Relaxed structures from a DFT study of interstitial C near the interface of Al2O3 on 4H-SiC(0001)

They can include metastable forms and reference structures, such as a clean host or a free molecule. Learned potentials proposed many of the starting structures, and made any amorphous part.

A periodic cell (Al50C76H4O81Si75, charge +2), relaxed in r2SCAN:
286
Lattice="11.0974 0 0 -0.4268 11.0892 0 0.2194 0.2714 24.2736" pbc="T T T"
C 4.293 4.385 0.053
C 6.557 6.669 0.112
C 5.597 9.665 0.147
C 8.196 0.841 0.192
C 10.333 3.092 0.243
C 7.331 3.763 0.202
C 0.447 8.191 0.202
C 2.616 10.472 0.244
C 0.011 0.132 0.268
C 5.19 1.533 0.338
C 1.289 5.237 0.342
C 8.68 8.934 0.265
C 2.229 2.333 0.368
C 9.468 5.989 0.413
C 3.581 7.332 0.712
Si 6.886 8.41 0.744
Si 6.509 0.307 0.817
Si 8.609 2.545 0.825
Si 5.632 3.286 0.818
Si 0.865 9.926 0.794
Si 0.461 1.852 0.893
Si 2.653 4.069 0.946
Si 7.731 5.471 0.861
Si 1.623 6.988 0.915
Si 3.968 9.296 0.897
Si 8.99 10.707 0.901
Si 3.507 1.078 0.992
Si 10.691 4.75 1.045
Si 9.898 7.706 0.989
C 4.196 6.767 1.74
C 6.453 0.336 2.743
C 8.586 2.565 2.749
C 5.575 3.324 2.736
C 6.875 8.473 2.707
C 0.888 9.97 2.727
C 3.454 1.109 2.834
C 0.477 1.834 2.784
C 2.604 4.071 2.817
C 7.704 5.52 2.77
C 1.683 7.001 2.81
C 9.847 7.739 2.844
C 3.873 9.277 2.784
C 9.001 10.693 2.787
C 10.697 4.777 2.881
C 4.686 6.298 2.858
Si 1.737 0.591 3.419
Si 9.852 1.335 3.412
Si 6.883 2.065 3.379
Si 3.891 2.83 3.442
Si 8.978 4.269 3.443
Si 6.058 4.984 3.426
Si 8.132 7.246 3.418
Si 2.147 8.752 3.418
Si 10.282 9.475 3.422
Si 7.304 10.209 3.4
Si 4.324 10.985 3.438
Si 0.88 3.535 3.462
Si 2.869 5.756 3.521
Si -0.006 6.512 3.492
Si 5.206 8.153 3.467
C 1.742 0.585 5.308
C 9.853 1.335 5.306
C 6.861 2.067 5.283
C 3.881 2.817 5.321
C 0.895 3.542 5.335
C 8.986 4.284 5.325
C 5.999 5.035 5.294
C 8.134 7.248 5.309
C 5.157 8 5.318
C 2.168 8.726 5.309
C 10.286 9.47 5.31
C 7.291 10.195 5.296
C 4.308 10.947 5.317
C 3.01 5.775 5.354
C 0.029 6.504 5.356
Si 6.443 0.34 5.938
Si 3.447 1.082 5.944
Si 0.463 1.811 5.949
Si 8.563 2.555 5.941
Si 5.591 3.298 5.94
Si 7.717 5.525 5.946
Si 9 10.697 5.936
Si 2.595 4.026 5.972
Si 10.699 4.771 5.964
Si 4.733 6.265 5.955
Si 1.726 7.014 5.98
Si 9.845 7.748 5.95
Si 6.877 8.484 5.96
Si 3.865 9.232 5.961
Si 0.887 9.956 5.951
C 6.434 0.329 7.817
C 3.451 1.076 7.821
C 0.471 1.805 7.826
C 8.56 2.548 7.823
C 5.597 3.301 7.817
C 2.604 4.032 7.84
C 10.705 4.764 7.836
C 7.72 5.52 7.816
C 4.734 6.259 7.827
C 1.745 6.987 7.848
C 9.85 7.74 7.82
C 6.858 8.47 7.833
C 3.874 9.211 7.842
C 0.897 9.937 7.83
C 8.996 10.69 7.817
Si 5.164 1.569 8.445
Si 10.273 3.027 8.449
Si 8.13 0.818 8.458
Si 2.179 2.302 8.466
Si 7.302 3.806 8.466
Si 4.317 4.527 8.46
Si 1.316 5.255 8.477
Si 9.428 6.016 8.459
Si 6.448 6.741 8.479
Si 3.452 7.485 8.483
Si 0.458 8.213 8.475
Si 8.567 8.965 8.465
Si 5.584 9.697 8.489
Si 2.594 10.447 8.48
Si 10.712 11.163 8.455
C 5.165 1.574 10.314
C 10.264 3.005 10.322
C 4.321 4.515 10.347
C 9.446 6.022 10.323
C 8.563 8.961 10.336
C 10.719 11.14 10.336
C 8.11 0.802 10.353
C 2.189 2.302 10.365
C 7.313 3.818 10.37
C 1.321 5.23 10.372
C 6.454 6.729 10.358
C 3.447 7.472 10.376
C 0.472 8.188 10.363
C 5.574 9.681 10.394
C 2.597 10.448 10.382
Si 0.468 1.786 10.92
Si 8.548 2.526 10.904
Si 5.617 3.291 10.929
Si 10.682 4.746 10.946
Si 8.991 10.676 10.927
Si 6.395 0.32 11.005
Si 3.475 1.089 10.978
Si 2.616 4.023 10.954
Si 7.774 5.558 11.038
Si 4.754 6.244 10.971
Si 1.741 6.942 10.982
Si 9.847 7.739 10.972
Si 6.865 8.445 11.024
Si 3.866 9.194 10.992
Si 0.895 9.904 10.984
H 0.515 1.731 12.392
O 10.578 4.666 12.524
H 4.722 6.212 12.462
O 6.172 0.379 12.643
O 8.426 2.47 12.56
O 5.616 3.205 12.597
O 2.774 4.016 12.628
O 1.828 6.884 12.642
O 9.74 7.896 12.626
O 6.911 8.303 12.622
O 3.74 9.293 12.649
O 0.876 9.69 12.63
O 9.083 10.736 12.564
O 3.614 1.175 12.659
O 7.982 5.704 12.666
Al 4.045 2.915 13.55
Al 4.223 10.869 13.514
Al 9.346 4.068 13.631
Al 8.11 7.403 13.556
Al 6.897 2.332 13.741
Al 2.004 8.471 13.7
Al 10.147 9.427 13.694
Al 9.576 1.021 13.789
Al 2.547 5.403 13.931
O 10.339 2.597 14.108
O 10.449 11.081 14.484
O 7.962 1.01 14.599
O 5.134 1.932 14.64
O 7.732 3.733 14.585
O 8.704 8.877 14.643
O 3.943 4.378 14.705
O 2.695 10.091 14.69
O 2.823 7.058 14.762
O 0.454 8.759 14.796
O 1.265 4.504 14.926
O 2.011 1.574 14.979
Al 0.716 2.743 15.039
O 9.747 5.231 14.98
Al 1.051 10.96 14.97
O 7.593 6.792 15.221
O 5.078 10.542 15.231
Al 7.941 5.107 15.688
Al 6.698 11.183 15.785
Al 0.115 5.445 15.918
Al 3.767 9.572 16.148
Al 4.754 1.248 16.236
Al 8.081 8.343 16.205
Al 4.461 4.303 16.377
Al 2.801 7.098 16.523
O 10.926 2.301 16.578
O 0.901 6.85 16.639
Al 0.304 8.561 16.591
O 0.537 10.544 16.736
O 6.232 4.344 16.755
O 4.489 7.958 16.807
O 6.415 1.353 16.911
O 7.375 9.991 16.872
O 2.261 8.802 16.978
O 4.033 2.677 17.081
O 8.93 5.033 17.246
O 3.266 5.439 17.216
O 3.495 11.023 17.223
O 9.616 8.294 17.25
O 0.389 4.587 17.52
Al 0.274 0.946 17.588
Al 6.857 2.928 17.695
Al 10.054 3.516 17.683
O 7.228 7.399 17.663
O 8.542 2.631 18.13
Al 1.86 10.235 18.075
Al 8.702 6.521 18.196
Al 5.594 7.756 18.175
Al 1.938 4.893 18.296
O 1.848 0.937 18.461
Al 3.298 1.973 18.527
O 9.627 11.196 18.492
Al 7.078 10.292 18.639
O 0.448 8.947 18.751
O 5.506 9.465 18.803
Al 9.793 9.454 18.977
O 10.738 2.527 19.111
O 2.398 3.389 19.165
O 6.157 3.441 19.346
O 10.08 6.706 19.336
Al 9.183 1.467 19.418
O 7.38 0.787 19.518
O 4.662 1.219 19.467
O 8.118 9.201 19.515
Al 4.35 10.548 19.538
O 7.987 5.599 19.579
O 1.734 6.124 19.556
O 5.218 6.512 19.565
O 2.728 9.94 19.608
Al 0.546 7.421 19.663
Al 6.384 5.113 19.894
Al 1.032 2.743 20.142
Al 6.054 2.011 20.45
Al 9.274 5.981 20.772
O 10.044 9.634 20.873
Al 4.122 6.69 21.004
O 9.831 1.204 21.1
O 1.625 1.342 21.097
O 0.702 4.126 21.186
O 2.842 7.79 21.302
O 4.489 10.252 21.32
O 3.341 5.14 21.444
Al 1.613 5.754 21.431
Al 8.3 9.117 21.399
Al 2.735 9.532 21.379
O 0.282 7.107 21.452
Al -0.174 11.178 21.537
O 4.556 2.459 21.646
O 6.587 5.127 21.689
O 8.555 7.218 21.7
O 6.561 8.497 21.661
O 7.376 2.366 21.754
O 9.328 4.58 21.935
O 1.086 9.842 21.902
O 7.408 10.687 21.966
Al 3.094 1.431 22.127
Al 6.902 6.934 22.35
Al 8.602 1.075 22.431
Al 5.878 9.916 22.401
Al 7.691 3.966 22.495
O 4.985 6.86 22.507
Al -0.049 8.591 22.516
Al 3.978 3.918 22.554
Al 10.894 4.103 22.72
O 9.324 9.12 23.119
O 2.964 11.068 23.081
O 10.98 0.609 23.162
O 2.6 2.804 23.159
O 1.156 5.335 23.197
H 5.396 1.787 23.518
H 9.702 6.309 23.594
Si 5.063 6.382 24.059

A periodic cell (Al50C76H4O81Si75, net moment 2 μB), relaxed in r2SCAN:
286
Lattice="11.0974 0 0 -0.4268 11.0892 0 0.2194 0.2714 24.2736" pbc="T T T"
C 4.374 4.2 0.065
Si 5.007 5.897 0.052
C 6.709 6.614 0.087
C 5.602 9.599 0.116
C 8.209 0.79 0.151
C 10.373 3.096 0.225
C 7.372 3.716 0.204
C 8.704 8.913 0.235
C 2.611 10.506 0.249
C 0.035 0.134 0.276
C 5.226 1.447 0.335
C 0.441 8.199 0.273
C 2.248 2.349 0.368
C 1.359 5.254 0.366
C 9.551 5.966 0.424
Si 6.901 8.361 0.735
Si 6.527 0.225 0.803
Si 8.652 2.508 0.796
Si 5.682 3.176 0.839
C 3.374 7.561 0.798
Si 0.887 9.932 0.824
Si 0.494 1.854 0.889
Si 7.827 5.424 0.865
Si 3.936 9.282 0.882
Si 9.016 10.68 0.879
Si 3.517 1.079 0.982
Si 2.721 4.071 0.965
Si 1.657 7.019 0.953
Si 9.912 7.698 1.007
Si 10.772 4.736 1.06
C 4.228 6.638 1.461
C 6.479 0.306 2.736
C 8.616 2.534 2.732
C 5.615 3.288 2.743
C 6.891 8.447 2.694
C 0.909 9.961 2.746
C 3.478 1.095 2.831
C 0.503 1.827 2.786
C 2.638 4.064 2.833
C 7.735 5.488 2.765
C 3.896 9.273 2.801
C 9.02 10.671 2.774
C 10.725 4.758 2.893
C 4.659 6.335 2.851
C 1.694 6.985 2.859
C 9.861 7.721 2.858
Si 1.763 0.582 3.416
Si 9.878 1.315 3.398
Si 6.906 2.043 3.366
Si 3.918 2.821 3.433
Si 8.997 4.248 3.429
Si 6.005 5.035 3.36
Si 8.14 7.222 3.404
Si 5.182 8.041 3.428
Si 2.18 8.729 3.415
Si 10.301 9.458 3.419
Si 7.316 10.169 3.383
Si 4.347 10.957 3.431
Si 0.924 3.532 3.46
Si 2.984 5.784 3.499
Si 0.026 6.495 3.502
C 1.76 0.575 5.312
C 9.871 1.318 5.302
C 6.882 2.052 5.28
C 3.897 2.807 5.323
C 0.911 3.53 5.342
C 9 4.265 5.321
C 6.005 5.03 5.274
C 8.143 7.234 5.307
C 5.173 7.998 5.323
C 2.185 8.716 5.321
C 10.301 9.456 5.314
C 7.308 10.179 5.292
C 4.325 10.942 5.321
C 3.016 5.761 5.37
C 0.034 6.491 5.371
Si 6.46 0.327 5.925
Si 3.467 1.076 5.936
Si 0.48 1.801 5.941
Si 8.579 2.54 5.929
Si 5.609 3.297 5.916
Si 7.718 5.509 5.922
Si 4.74 6.261 5.939
Si 9.852 7.733 5.944
Si 6.876 8.469 5.947
Si 3.89 9.218 5.95
Si 0.907 9.941 5.944
Si 9.012 10.682 5.926
Si 2.612 4.028 5.964
Si 10.711 4.758 5.957
Si 1.745 6.994 5.972
C 6.446 0.318 7.816
C 3.462 1.068 7.823
C 0.481 1.795 7.828
C 8.572 2.537 7.822
C 5.61 3.293 7.811
C 2.614 4.02 7.845
C 10.715 4.753 7.839
C 7.73 5.509 7.81
C 4.746 6.25 7.831
C 9.858 7.732 7.823
C 6.871 8.461 7.835
C 3.885 9.204 7.846
C 0.907 9.929 7.833
C 9.006 10.68 7.817
C 1.753 6.979 7.855
Si 8.14 0.808 8.45
Si 5.175 1.562 8.434
Si 10.283 3.018 8.444
Si 10.721 11.154 8.449
Si 2.189 2.294 8.46
Si 7.312 3.797 8.455
Si 4.327 4.519 8.45
Si 1.327 5.246 8.471
Si 9.436 6.006 8.451
Si 6.457 6.731 8.47
Si 3.463 7.476 8.476
Si 0.468 8.204 8.47
Si 8.575 8.955 8.459
Si 5.594 9.687 8.482
Si 2.606 10.438 8.473
C 5.172 1.567 10.312
C 10.27 2.998 10.325
C 4.327 4.506 10.348
C 9.453 6.015 10.324
C 8.57 8.953 10.338
C 10.724 11.134 10.337
C 8.116 0.795 10.352
C 2.194 2.295 10.369
C 7.321 3.81 10.371
C 1.326 5.223 10.375
C 6.463 6.719 10.358
C 3.454 7.464 10.379
C 0.478 8.184 10.367
C 5.582 9.674 10.397
C 2.604 10.442 10.383
Si 0.473 1.778 10.918
Si 8.554 2.517 10.9
Si 5.622 3.284 10.923
Si 2.621 4.017 10.95
Si 10.688 4.739 10.946
Si 8.996 10.669 10.921
Si 6.401 0.314 11.001
Si 3.48 1.083 10.973
Si 7.782 5.549 11.034
Si 4.761 6.236 10.965
Si 1.747 6.936 10.978
Si 9.854 7.733 10.971
Si 6.871 8.437 11.018
Si 3.872 9.186 10.988
Si 0.901 9.901 10.979
H 0.51 1.725 12.393
O 10.58 4.659 12.528
H 4.729 6.202 12.458
O 6.173 0.381 12.644
O 8.429 2.458 12.563
O 5.617 3.201 12.599
O 2.772 4.016 12.63
O 1.827 6.881 12.643
O 9.742 7.892 12.629
O 6.911 8.29 12.619
O 3.742 9.288 12.649
O 0.88 9.7 12.63
O 9.077 10.733 12.562
O 3.616 1.173 12.658
O 7.994 5.691 12.668
Al 4.042 2.92 13.546
Al 4.222 10.868 13.513
Al 9.335 4.078 13.631
Al 8.109 7.396 13.556
Al 6.89 2.33 13.738
Al 2.008 8.477 13.694
Al 10.13 9.432 13.692
Al 9.56 1.032 13.777
Al 2.538 5.41 13.929
O 10.322 2.604 14.126
O 10.427 11.089 14.485
O 7.951 1.014 14.604
O 5.115 1.929 14.644
O 7.719 3.737 14.585
O 8.689 8.875 14.638
O 3.935 4.386 14.706
O 2.696 10.096 14.681
O 2.822 7.066 14.759
O 0.453 8.784 14.792
O 1.256 4.51 14.934
Al 1.039 10.947 14.944
O 1.983 1.57 14.974
Al 0.704 2.753 15.047
O 9.735 5.229 14.992
O 7.583 6.791 15.221
O 5.079 10.532 15.22
Al 7.927 5.108 15.696
Al 6.677 11.196 15.79
Al 0.103 5.45 15.93
Al 3.769 9.572 16.145
Al 4.723 1.267 16.249
Al 8.061 8.354 16.205
Al 4.433 4.32 16.387
Al 2.792 7.111 16.523
O 10.932 2.347 16.61
O 0.888 6.866 16.611
Al 0.304 8.577 16.596
O 0.536 10.551 16.711
O 6.209 4.346 16.754
O 4.485 7.957 16.803
O 6.388 1.366 16.911
O 7.353 10.004 16.873
O 2.261 8.812 16.968
O 3.989 2.696 17.072
O 3.235 5.454 17.219
O 9.603 8.356 17.227
O 3.486 11.021 17.21
O 8.907 5.056 17.263
Al 0.27 0.94 17.54
O 0.359 4.633 17.551
Al 6.831 2.935 17.712
Al 10.038 3.543 17.73
O 7.208 7.42 17.661
O 8.52 2.64 18.118
Al 1.848 10.242 18.076
Al 8.643 6.518 18.233
Al 5.565 7.756 18.204
Al 1.907 4.965 18.337
O 1.824 0.956 18.43
O 9.597 11.246 18.43
Al 3.244 2.024 18.532
Al 7.035 10.303 18.644
O 0.434 8.959 18.689
O 5.461 9.491 18.782
Al 9.764 9.491 18.884
O 10.672 2.6 19.195
O 2.351 3.433 19.164
O 6.129 3.452 19.348
O 4.626 1.262 19.411
Al 9.157 1.479 19.423
O 9.987 6.811 19.394
O 7.351 0.792 19.521
O 5.194 6.521 19.546
O 8.095 9.218 19.498
Al 4.309 10.591 19.512
O 7.939 5.589 19.596
O 1.681 6.22 19.558
O 2.693 9.97 19.624
Al 0.481 7.493 19.714
Al 6.312 5.131 19.904
Al 0.999 2.82 20.186
Al 5.974 2.03 20.462
O 10.076 9.734 20.716
Al 9.16 6.073 20.819
O 9.739 1.142 21.117
O 1.598 1.377 21.077
O 0.727 4.221 21.199
Al 4.353 6.959 21.206
Al 8.485 9.167 21.346
O 4.476 10.414 21.292
O 3.436 5.253 21.411
Al 1.732 5.872 21.445
O 2.892 7.87 21.393
Al 2.734 9.621 21.44
O 0.273 7.166 21.495
O 5.911 8.231 21.476
Al -0.18 11.186 21.538
O 4.514 2.487 21.611
O 8.327 7.368 21.621
O 6.55 5.132 21.696
O 7.322 2.335 21.757
O 1.053 9.838 21.897
O 7.362 10.455 21.945
O 9.303 4.677 21.957
Al 3.061 1.477 22.14
Al 8.476 0.971 22.4
Al 6.753 6.934 22.4
Al 5.768 9.773 22.355
Al 3.994 3.988 22.53
Al 7.675 3.959 22.505
Al 10.923 4.215 22.734
Al 0.086 8.565 22.666
O 4.865 6.706 22.854
O 2.916 11.067 23.045
O 9.426 9.116 23.068
O 11.062 0.626 23.163
O 2.591 2.853 23.15
O 1.214 5.408 23.205
H 5.414 1.74 23.516
H 9.772 6.304 23.607

A periodic cell (Al50C76H4O81Si75, charge -1, net moment 1 μB), relaxed in r2SCAN:
286
Lattice="11.0974 0 0 -0.4268 11.0892 0 0.2194 0.2714 24.2736" pbc="T T T"
C 8.146 0.814 0.104
C 10.323 3.13 0.221
C 7.232 3.745 0.237
C 6.498 6.685 0.219
C 0.456 8.251 0.191
C 5.571 9.637 0.2
C 0.092 0.148 0.279
C 8.68 8.961 0.269
C 2.592 10.492 0.346
C 5.149 1.561 0.366
C 2.208 2.367 0.404
C 4.353 4.535 0.41
C 1.302 5.289 0.381
C 9.453 6.009 0.443
C 3.458 7.526 0.461
Si 8.586 2.56 0.742
Si 6.465 0.283 0.817
Si 6.902 8.423 0.799
Si 9.005 10.725 0.827
Si 0.443 1.903 0.917
Si 7.719 5.466 0.898
Si 1.697 7.048 0.926
Si 0.876 9.924 0.912
Si 3.474 1.102 1.022
Si 5.604 3.275 1.024
Si 2.623 4.097 1.021
Si 4.805 6.27 0.953
Si 9.918 7.729 0.969
Si 3.934 9.249 0.988
Si 10.705 4.778 1.059
C 6.467 0.326 2.746
C 8.594 2.551 2.721
C 6.912 8.468 2.735
C 9.034 10.711 2.743
C 0.489 1.841 2.806
C 7.729 5.491 2.805
C 4.766 6.275 2.836
C 1.747 7.002 2.825
C 9.886 7.739 2.841
C 3.9 9.241 2.848
C 0.911 9.957 2.802
C 3.47 1.092 2.867
C 5.605 3.285 2.873
C 2.621 4.057 2.874
C 10.721 4.775 2.899
Si 1.752 0.591 3.444
Si 9.865 1.342 3.403
Si 6.91 2.046 3.413
Si 8.999 4.26 3.442
Si 8.166 7.229 3.417
Si 5.205 7.996 3.436
Si 10.296 9.472 3.426
Si 7.326 10.193 3.383
Si 3.901 2.816 3.493
Si 0.91 3.55 3.486
Si 6.038 5.026 3.466
Si 3.05 5.793 3.463
Si 0.055 6.511 3.484
Si 2.187 8.726 3.452
Si 4.346 10.95 3.457
C 1.764 0.587 5.328
C 9.873 1.334 5.308
C 6.894 2.054 5.316
C 9.013 4.272 5.336
C 6.033 5.024 5.348
C 8.164 7.237 5.317
C 5.19 7.986 5.329
C 2.195 8.72 5.338
C 10.3 9.47 5.315
C 7.319 10.192 5.292
C 4.334 10.944 5.338
C 3.902 2.81 5.366
C 0.92 3.544 5.36
C 3.051 5.772 5.35
C 0.06 6.505 5.358
Si 6.471 0.332 5.948
Si 9.87 7.741 5.947
Si 0.911 9.95 5.95
Si 9.019 10.697 5.934
Si 3.472 1.079 5.963
Si 0.485 1.816 5.953
Si 8.589 2.552 5.956
Si 5.62 3.296 5.965
Si 2.626 4.045 5.982
Si 10.726 4.775 5.966
Si 7.742 5.514 5.96
Si 4.76 6.26 5.972
Si 1.769 6.996 5.976
Si 6.893 8.474 5.951
Si 3.908 9.214 5.961
C 6.459 0.327 7.829
C 3.474 1.076 7.837
C 0.492 1.812 7.829
C 8.583 2.553 7.841
C 5.621 3.299 7.847
C 10.733 4.772 7.843
C 7.749 5.518 7.839
C 9.874 7.741 7.82
C 6.886 8.471 7.837
C 3.903 9.207 7.845
C 0.917 9.941 7.825
C 9.018 10.695 7.816
C 2.63 4.037 7.862
C 4.76 6.251 7.857
C 1.772 6.984 7.854
Si 10.299 3.038 8.448
Si 10.733 11.17 8.446
Si 8.154 0.821 8.463
Si 5.188 1.571 8.462
Si 2.2 2.31 8.474
Si 7.319 3.808 8.496
Si 4.342 4.522 8.5
Si 1.344 5.259 8.493
Si 9.455 6.019 8.467
Si 6.472 6.742 8.49
Si 3.48 7.483 8.489
Si 0.485 8.216 8.463
Si 8.592 8.968 8.46
Si 5.609 9.697 8.494
Si 2.621 10.44 8.468
C 5.182 1.576 10.325
C 10.292 3.024 10.314
C 9.474 6.031 10.332
C 0.494 8.207 10.34
C 8.59 8.973 10.331
C 10.737 11.158 10.322
C 8.134 0.813 10.356
C 2.203 2.309 10.375
C 7.326 3.82 10.411
C 4.342 4.509 10.404
C 1.347 5.24 10.394
C 6.478 6.734 10.37
C 3.473 7.476 10.377
C 5.599 9.691 10.4
C 2.621 10.443 10.353
Si 0.48 1.798 10.916
Si 8.586 2.538 10.894
Si 0.919 9.926 10.949
Si 9.016 10.689 10.928
Si 6.415 0.333 11.012
Si 3.489 1.076 10.952
Si 5.624 3.273 11.029
Si 2.633 4.023 11.004
Si 10.709 4.757 10.96
Si 4.774 6.251 10.992
Si 1.76 6.968 10.981
Si 9.881 7.755 10.962
Si 6.892 8.457 11.018
Si 3.888 9.199 10.995
Si 7.8 5.568 11.052
H 0.471 1.765 12.394
O 10.601 4.645 12.539
H 4.746 6.239 12.483
O 6.215 0.432 12.645
O 3.571 1.109 12.607
O 8.531 2.469 12.555
O 1.812 6.966 12.622
O 9.797 7.92 12.607
O 6.951 8.329 12.61
O 3.759 9.287 12.638
O 0.905 9.768 12.589
O 9.124 10.77 12.56
O 5.64 3.125 12.68
O 2.732 3.984 12.684
O 8.028 5.731 12.675
Al 6.99 2.353 13.646
Al 8.159 7.462 13.554
Al 2.113 8.517 13.64
Al 4.29 10.942 13.61
Al 9.361 4.131 13.67
Al 10.24 9.474 13.668
Al 9.612 1.069 13.789
Al 3.622 2.612 13.797
Al 2.604 5.327 14.012
O 10.302 2.657 14.263
O 10.541 11.169 14.436
O 7.973 1.043 14.567
O 7.736 3.767 14.554
O 8.785 8.922 14.584
O 2.795 10.179 14.616
O 4.809 1.576 14.716
O 2.084 1.764 14.703
O 2.958 7 14.691
O 0.57 8.848 14.731
Al 1.169 11.034 14.839
O 3.83 4.168 14.853
O 1.223 4.552 14.941
O 9.708 5.326 14.994
Al 0.72 2.814 15.108
O 5.293 10.253 15.071
O 7.597 6.873 15.191
Al 7.852 5.175 15.657
Al 6.683 11.167 15.715
Al 0.093 5.554 15.879
Al 3.951 9.516 16.037
Al 8.23 8.422 16.185
Al 4.688 1.343 16.467
Al 4.38 4.293 16.533
O 0.982 6.905 16.505
Al 2.89 7.11 16.457
Al 0.473 8.644 16.542
O 6.185 4.35 16.628
O 0.797 10.712 16.605
O 0.106 2.344 16.737
O 6.416 1.384 16.813
O 4.598 7.915 16.76
O 2.373 8.815 16.77
O 7.46 10.052 16.824
O 9.817 8.583 17.067
O 3.649 10.932 17.101
O 8.737 4.973 17.245
O 3.188 5.478 17.216
O 4.08 2.716 17.421
Al 6.964 2.974 17.486
O 0.194 4.781 17.511
Al 0.518 0.895 17.645
O 7.445 7.514 17.635
Al 10.019 3.547 17.668
O 8.611 2.451 17.796
Al 2.099 10.29 17.91
Al 5.724 7.637 18.114
Al 1.766 5.148 18.291
Al 8.69 6.427 18.303
O 2.099 0.908 18.543
O 0.652 9.123 18.627
Al 7.167 10.205 18.569
O 9.888 11.26 18.608
Al 9.963 9.082 18.892
O 5.661 9.345 18.873
O 2.122 3.538 19.036
Al 3.33 2.121 19.064
O 5.531 6.258 19.147
O 6.378 3.349 19.23
Al 9.233 1.446 19.268
O 10.448 2.801 19.283
O 9.851 7.278 19.323
O 2.944 9.501 19.276
O 7.54 0.727 19.388
O 1.547 6.477 19.426
O 4.858 0.949 19.493
O 8.279 9.346 19.543
O 8.281 5.471 19.7
Al 4.409 10.256 19.703
Al 6.6 5.081 19.802
Al 1.716 8.308 19.873
Al 6.292 1.794 20.07
Al 0.85 2.963 20.123
O 1.061 1.386 20.93
Al 9.48 6.342 20.881
O 3.407 2.305 20.995
O 10.152 9.689 20.997
O 9.4 1.142 21.206
O 0.72 4.284 21.212
O 3.188 5.229 21.189
Al 1.531 5.989 21.222
O 2.844 7.627 21.167
Al 8.457 9.203 21.345
O 4.41 9.994 21.449
Al 10.912 0.272 21.467
O 1.342 9.484 21.473
O 6.637 5.133 21.587
O 0.053 7.089 21.573
O 8.274 7.466 21.651
O 6.829 2.159 21.78
O 5.637 7.709 21.89
O 7.142 10.302 21.922
Al 3.498 3.743 22.049
Al 4.132 6.608 21.985
O 9.425 5.014 22.054
Al 2.299 1.177 22.22
Al 2.921 9.235 22.159
Al 8.077 0.911 22.382
Al -0.003 8.68 22.437
Al 6.936 6.69 22.486
Al 5.695 9.429 22.512
Al 6.63 3.779 22.691
Al 10.858 4.359 22.724
O 0.574 0.515 23.088
O 9.348 9.277 23.124
O 2.784 10.905 23.112
O 2.522 2.668 23.197
C 4.683 4.87 23.206
O 1.266 5.376 23.224
O 3.588 7.971 23.292
H 5.265 1.819 23.547
H 9.691 6.266 23.622
